Computed values

In4GaP4Sb (space group Imm2), (100) surface, 8.4 Å film by HSE06 -> calculated Eg 1.2 eV